crystal	symmetry	case	theory	computed direct band gap [eV]
rhombohedral Al3 As2 In1 P2	R3m	ε$_{biax}$ = -2.25% in the (0001) plane	GGA-PBEsol	1.654